Calculated properties

CsGa3Th3Te3 [P-31m, trigonal], (0001) face, different surface termination; r²SCAN; surface energy σ: 0.44 J/m^2
SrNdScGeO6 [Pc]; r²SCAN; enthalpy of formation: -3.15 eV per atom
CuZn5S5I [Pmc2_1, orthorhombic]; r²SCAN+rVV10; calculated bandgap: 1.24 eV
Cs30CdGe32 [P2, monoclinic]; HSEsol; volume: 39.5 A^3/atom
Yb2HfTa2C5 [R-3m, rhombohedral]; r²SCAN (remark: the magnetic order is undecided); magnetic moment: 0.00 μ_B/atom
Mn2Pt5Cu [Cmmm, orthorhombic], neutral missing Mn atom, Mn-rich conditions; r²SCAN; formation energy: 2.91 eV
PdRhTe4 [P2_1/c, monoclinic]; r²SCAN+rVV10; calculated bandgap: 0.00 eV
Co3Ge2As [Pnma, orthorhombic]; r²SCAN; volume: 13.0 A^3/atom
AlSi6C7H [P-3m1, trigonal], orbitals: Al C H Si; r²SCAN+rVV10; H s-projected share of the lowest unoccupied states of the isolated monolayer: 0.00 %; Si s-projected share of the lowest unoccupied states of the isolated monolayer: 0.00 %; Si p contribution to the monolayer conduction band minimum: 48 %
BSe [R-3m, rhombohedral]; r²SCAN+rVV10; calculated density: 4.59 g/cm3; E_compound − E_competing phases: 12 meV atom⁻¹; cohesive energy per atom: 4.73 eV per atom
KLa3TeSe2 [P4/nmm, tetragonal]; r²SCAN+rVV10, with faces that a learned potential relaxed and DFT didn't; 5 nm particle formation energy from slabs optimized with a machine learning potential rather than DFT: -1.657 eV per atom
LuZn8Co15S32 [R3m]; r²SCAN; volume: 16.1 A^3/atom
SrCa(O2)(OH)2 [P21/m], (001) surface; r²SCAN; surface energy σ: 0.11 J/m^2
RePTe [Pmn2_1, orthorhombic]; r²SCANh; calculated bandgap: 0.41 eV
Nb2TcB2 [P4/mbm, tetragonal]; r²SCAN; volume: 11.9 A^3/atom
KLi3Mg4V4Si16O48 [P-1]; r²SCAN; calculated density: 2.78 g/cm3; E_compound − E_competing phases: 20 meV atom⁻¹; cohesive energy per atom: 6.08 eV per atom
Ti8Ru8Ir8Ga7Si [F-43m, cubic]; r²SCAN; bulk modulus B: 250 GPa
BaSrInTaO6 [I-4], interstitial H; r²SCAN; E_bind (single H interstitial): -2.81 eV; V(host + one H atom) − V(host): 6.4 Å^3; ΔM_tot of the cell on adding one H atom: 1 Bohr magnetons
KLaTh2Te4 [R-3m, rhombohedral]; GGA-PBEsol; bulk modulus B: 45 GPa
Hf4Ir2Pd2Sn2SbAs [R3m, rhombohedral]; r²SCAN; enthalpy of formation: -0.88 eV per atom
BiSbSe2S2 [Cmc2_1, orthorhombic]; vdW-DF-cx; calculated density: 6.08 g/cm3; E_compound − E_competing phases: 20 meV atom⁻¹
Li2H4TeO6 [P1, triclinic]; r²SCAN+D4; calculated density: 3.73 g/cm3; E_compound − E_competing phases: 18 meV atom⁻¹
WMoO6 [P1, triclinic]; HSE; calculated bandgap: 3.12 eV
Rb2BaTi2O6 [I4/mmm, tetragonal]; r²SCAN; weighted surface energy γ̄ (Wulff shape): 0.23 J/m^2; area fraction of the dominant facet family in the Wulff shape: 56 %; flatness of the equilibrium crystal habit: 2.46; crystal elongation from the Wulff construction: 1; sphericity of the equilibrium crystal shape: 0.74; E_f of a 5 nm nanoparticle: -2.841 eV per atom
ZnBe3Se3S [Pmn2_1, orthorhombic], carriers: holes; HSE; HSE06 hole effective mass along the lightest direction: 0.38 m0; largest principal hole effective mass (HSE06): 1.30 m0; assured m*_DOS,h (HSE06): 0.62 m0; hole Fermi surface complexity factor (HSE06): 1.0; assured HSE06 complexity factor for holes: 1.0; minimum same-k energy spacing between the topmost valence band and the next near the valence band maximum in HSE06: 0.11 eV
LaLuTeO6 [P212121]; r²SCAN; enthalpy of formation: -2.75 eV per atom
KCr4S8 [R-3m]; r²SCAN; elastic shear modulus: 13 GPa; modulus of elasticity in tension: 34 GPa
Y4CoAu3Pb4 [P-43m, cubic]; GGA-PBEsol; enthalpy of formation: -0.60 eV per atom
Hf2BP [P6_3/mmc, hexagonal]; r²SCAN; elastic shear modulus: 107 GPa; modulus of elasticity in tension: 262 GPa
CsBiTe2 [P-3m1], (11-21) surface; r²SCAN+rVV10; surface energy σ: 0.34 J/m^2
GaAl(BO3)2 [R-3, rhombohedral], neutral missing O atom; r²SCAN; change in net magnetic moment per vacancy: 0.00 Bohr magnetons
Na6Zn3(AsO4)4 [I-43d, cubic]; r²SCAN; enthalpy of formation: -1.74 eV per atom